Ge2 P3 Si1 (Cm, No. 8) by r2SCAN+rVV10 -> hole effective mass (harmonic mean over directions) 0.263 m0
SnSiO4 (C2221) by GGA-PBEsol (remark: doubtful) -> hole effective mass (harmonic mean over directions) 3.811 m0
Ge1 Se6 Sn2 (C2/m, No. 12), atomically thin sheet, 2 layers thick by r2SCAN+D3(BJ) -> hole effective mass (harmonic mean over directions) 0.340 m0
Cd3 Mg2 O6 Zn1 (Cm, No. 8) by LAK (remark: doubtful) -> hole effective mass (harmonic mean over directions) 0.741 m0
Be2 S2 Te3 Zn3 (Cm, No. 8) by GGA-PBE -> hole effective mass (harmonic mean over directions) 0.276 m0
Br3 Cl3 K1 Rb1 Se1 (R3m, No. 160) by r2SCAN+D3(BJ) (remark: doubtful) -> hole effective mass (harmonic mean over directions) 1.454 m0
Au3 K2 Rb1 Sb2 (R3m, No. 160) by GGA-PBE -> hole effective mass (harmonic mean over directions) 0.444 m0
La4CrWO12 (Amm2) by PBEsol+U (remark: doubtful) -> hole effective mass (harmonic mean over directions) 2.181 m0
Cl6 K1 Pt1 Rb1 (F-43m, No. 216) by GGA-PBEsol -> hole effective mass (harmonic mean over directions) 2.457 m0, VRH shear modulus G 8.23 GPa, polycrystalline Young's modulus (Hill) 20.86 GPa, Γ-point frequency of the computational cell's topmost phonon branch 342.3 cm^-1, ΔE_mix vs. Fm-3m K2PtCl6 and Fm-3m Rb2PtCl6 0.833 meV atom⁻¹, ν_VRH 0.267
r-BN (R3m), sheet, 1 layer by GGA-PBEsol -> hole effective mass (harmonic mean over directions) 0.626 m0
NaLiSeS (P3m1) by revPBE -> hole effective mass (harmonic mean over directions) 1.516 m0
Janus SnSSe (P3m1), sheet, 2 layers by PBE+D3 -> hole effective mass (harmonic mean over directions) 0.399 m0
2H-tungsten ditelluride, atomically thin sheet, 1L by DFT-LDA -> hole effective mass (harmonic mean over directions) 0.426 m0
ordered Ta0.75Nb0.25N (C2, No. 5) by RPBE -> hole effective mass (harmonic mean over directions) 0.178 m0, ΔE_mix vs. I41md NbN and I41md TaN -2.988 meV atom⁻¹
InGaSe2 (P-3m1) by PBEsol+D3(BJ) -> hole effective mass (harmonic mean over directions) 0.121 m0
YSc3InN5 (Imm2) by optB88-vdW -> hole effective mass (harmonic mean over directions) 0.466 m0